DFT results

gaseous ScCl3, 10 Pa mixed with 100 Pa of N2
functional: unimolecular rate theory on CCSD(T)//PBE0-D3(BJ)
remark: the same calculation in ωB97M-V missed its lab check on main-group rates; the vapour is mostly oligomers, which may decompose faster; faster routes may be missing
log10 of an upper bound on the total one-step unimolecular decomposition rate by way of monomers in s⁻¹ (100 °C): -63.6
log10 of an upper bound on the total one-step unimolecular decomposition rate by way of monomers in s⁻¹ (200 °C): -46.0
log10 of an upper bound on the total one-step unimolecular decomposition rate by way of monomers in s⁻¹ (300 °C): -34.7
log10 of an upper bound on the total one-step unimolecular decomposition rate by way of monomers in s⁻¹ (400 °C): -26.7

gaseous Cu(Me-amd), 10 Pa in 100 Pa of N2, Me-amd: N,N'-dimethylacetamidinate
functional: unimolecular rate theory on r2SCAN-D4//PBE0-D3(BJ)
remark: the same calculation in ωB97M-V missed its lab check on main-group rates; the vapour is mostly oligomers, which may decompose faster; faster routes may be missing
log10 of an upper bound on the total one-step unimolecular decomposition rate by way of monomers in s⁻¹ (100 °C): -29.9
log10 of an upper bound on the total one-step unimolecular decomposition rate by way of monomers in s⁻¹ (200 °C): -18.3
log10 of an upper bound on the total one-step unimolecular decomposition rate by way of monomers in s⁻¹ (300 °C): -10.8
log10 of an upper bound on the total one-step unimolecular decomposition rate by way of monomers in s⁻¹ (400 °C): -5.9
temperature at which an upper bound on the total one-step unimolecular decomposition rate by way of monomers reaches 0.01 s⁻¹: 525 °C

gaseous ScBr3, 10 Pa in 100 Pa of N2
functional: unimolecular rate theory on CCSD(T)//PBE0-D3(BJ)
remark: the same calculation in ωB97M-V missed its lab check on main-group rates; the vapour is mostly oligomers, which may decompose faster; faster routes may be missing; the program warned about an electronic state
log10 of an upper bound on the total one-step unimolecular decomposition rate by way of monomers in s⁻¹ (100 °C): -56.6
log10 of an upper bound on the total one-step unimolecular decomposition rate by way of monomers in s⁻¹ (200 °C): -40.5
log10 of an upper bound on the total one-step unimolecular decomposition rate by way of monomers in s⁻¹ (300 °C): -30.1
log10 of an upper bound on the total one-step unimolecular decomposition rate by way of monomers in s⁻¹ (400 °C): -22.8